First-principles data

CaPdCd (Pnma), (100) facet, slab thickness = 10.8 Å | r²SCAN+D3(BJ)-ATM | WF: 3.98 eV
BaGa<sub>3</sub>Si (I4mm), neutral silicon on the gallium site (Si<sub>Ga</sub>) (4-fold site), 45-atom supercell | PBEsol+D3 | DOS near E<sub>F</sub> (about ±0.4 eV): 0.312 states/eV per atom
Mg<sub>3</sub>Zn<sub>3</sub>S<sub>5</sub>Se (Cm) | DFT-PBEsol | speed of sound (shear waves, polycrystal): 2.670 km/s | Debye temperature (elastic): 321.5 K
Na<sub>2</sub>IrO<sub>4</sub> (C2/m), (001) facet, slab thickness = 15.7 Å | MACE-MPA-0 (machine-learned potential) | surface energy: 0.49 J m-2
HgGeSe (P3m1), substitutional cadmium impurity at the mercury site (Cd<sub>Hg</sub>), 1-in-9 replacement | DFT-PBEsol | energy of substitution: 0.09 eV
Sr<sub>4</sub>SbP<sub>2</sub> (I-42d), neutral phosphorus monovacancy (V<sub>P</sub>), 28-atom supercell | DFT (r2SCAN) | average outward breathing displacement of the defect's nearest neighbours: 0.251 Å | greatest distance moved by any host atom: 0.325 Å
Ba<sub>2</sub>CaAu (R3m), (11-20) facet, slab thickness = 8.9 Å | DFT-PBEsol | surface energy: 0.43 J m-2
ordered CoAl<sub>0.75</sub>Ga<sub>1.25</sub> (P-43m) | BEEF-vdW | mean atomic volume: 15.3 Å³/atom
CaCu<sub>3</sub> (R-3m), (11-20) facet, slab thickness = 8.2 Å | DFT (r2SCAN) (remark: doubtful) | DOS near E<sub>F</sub> (about ±0.2 eV): 0.449 states/eV per atom
HfTiNb<sub>2</sub>Ge<sub>2</sub> (I4mm) | DFT-PBEsol | formation energy from the elements: -0.62 eV atom⁻¹
MgZn2F6 (P-31m), (10-10) surface, 17.7 Å film | DFT-PBEsol | calculated electronic band gap: 4.35 eV
TaRhNi<sub>2</sub> (Amm2), neutral carbon interstitial (C<sub>i</sub>), 32-atom supercell, elemental reference states | MACE-MPA-0 (machine-learned potential) | defect formation enthalpy ΔH<sub>f</sub>: 0.90 eV